Calculated properties

compound  symmetry  theory  result
triclinic AuPI3  P-1  r2SCAN+rVV10  mean atoms-in-molecules (AIM) basin volume for Au 24.2 Å^3; mean atoms-in-molecules (AIM) basin volume for P 17.6 Å^3; mean atoms-in-molecules (AIM) basin volume for I 41.8 Å^3
cubic Cd3Nb  Pm-3m  DFT-r2SCAN  mean atoms-in-molecules (AIM) basin volume for Nb 18.1 Å^3; mean atoms-in-molecules (AIM) basin volume for Cd 19.9 Å^3